Calculated properties

With DD-PBE0 on HSE06 geometries, we obtain for Pt on Mg's site in MgO (Fm-3m) (charge -1, spin 1/2, about D4h symmetry, nucleus: Pt with 6 O at 2.24 to 2.45 Å, part of the defect and with the most spin) (remark: transition-metal guests' couplings missed their lab check; much of the isotropic part may be the PAW potential's error; the orbital term is left out, and may be large) an isotropic hfcc for ¹⁹⁵Pt of -2777 MHz.